We ran GGA-PBEsol on AlCuTi (space group P6_3/mmc, hexagonal) and found that its near-Fermi-level density of states (DOS, window half-width ≈ 0.2 eV) is 0.940 states/eV per atom, its G_H is 71.85 GPa, its Hill-averaged Young's modulus is 182.4 GPa, its elastic stiffness constant C11 is 250.8 GPa, its elastic stiffness constant C12 is 85.14 GPa and its elastic stiffness constant C13 is 89.83 GPa.
When GeHfO8Pb2 (space group Cmmm, orthorhombic) is calculated with HSE06, the computed VBM–CBM gap is 1.95 eV.
When HNaTe (space group C2, monoclinic) is calculated with PBEsol+SOC, the m_e* is 0.42 m_e.
We ran HSE06 on CrFeV4 (space group P4/mmm, tetragonal) (+1% (001) biaxial strain) and found that its volume is 12.2 Å3/atom.